An In atom (bonded to 4 O; to 5 O without the defect; 3.34 Å from the defect) at interstitial H (charge -1; as a hydroxyl; nearest metals Zn at 2.5 Å, In at 2.7 Å, Zn at 2.7 Å, Ga at 3.0 Å and Zn at 3.2 Å) in reduced-density amorphous InGaZnO$_4$ (ρ = 5.24 g cm⁻³) was studied in HSE06 on r²SCAN geometries (remark: such values missed their lab check, which had only other elements; a learned potential made the glass; metals trap two of the electrons, and in HSE06 such forms are almost never as stable as charge +1; includes a lasting rearrangement of the glass), where its quadrupole coupling constant C_Q of ¹¹⁵In equals 278 MHz.
Within r²SCAN, an In atom (bonded to 5 O; 3.50 Å from the defect) (the lower in coupling of 2 such) at interstitial H (charge -1; as H on metal; nearest metals Zn at 1.6 Å, Zn at 1.7 Å, In at 3.0 Å, Zn at 3.3 Å and In at 3.4 Å) in amorphous ternary oxide containing indium and zinc in a mole ratio of 2 to 1 (remark: such values missed their lab check, which had only other elements; a learned potential made the glass; usually not the lowest form at this charge) is found to have a quadrupole coupling constant C_Q of ¹¹⁵In of 271 MHz and a quadrupolar asymmetry of 0.83.
Within r²SCAN, an In atom (bonded to 4 O and 1 H; to 5 O without the defect; 2.22 Å from the defect) at an O vacancy holding two H (charge 0; as two H on metals; the missing O was bonded to 4 In; nearest metals In at 2.1 Å, In at 2.2 Å, In at 2.2 Å, In at 2.3 Å and Zn at 3.5 Å) in amorphous In-Zn oxide (In:Zn = 1:1) (remark: such values missed their lab check, which had only other elements; a learned potential made the glass) is found to have a quadrupole coupling constant C_Q of ¹¹⁵In of -167 MHz and a quadrupolar asymmetry of 0.59.
Within r²SCAN, an In atom (bonded to 5 O at 2.15 to 2.30 Å) in amorphous ternary oxide containing indium and gallium in a mole ratio of 3 to 1 (defect-free, quenched sample 3) (remark: such values missed their lab check, which had only other elements; a learned potential made the glass) is found to have a quadrupole coupling constant C_Q of ¹¹⁵In of 245 MHz and a quadrupolar asymmetry of 0.62.